Calculated properties

PET-OMAD-S (machine-learned potential) run on Ba2TiSbS6 (P-3m1) (remark: without LO-TO splitting) finished: top zone-centre optical mode = 339 cm^-1
PBE0 run on Al7PAs6 (R3) finished: calculated minimum direct energy gap = 3.429 eV
PBEsol run on MoNb₄N₅ (No. 71), in the unit cell of ZrNb₄N₅ finished: D(E) averaged from about 0.2 eV below to about 0.2 eV above EF = 0.495 states/eV per atom
PBEsol run on AgTaO3 (R-3c), +4.5% uniaxial strain along [1-100] (remark: doubtful) finished: electron effective mass m* = 0.45 mₑ